compound, space group, theory, calculated band gap [eV]
Zr2PbGeO8, "I-42m, tetragonal", r²SCAN, 1.67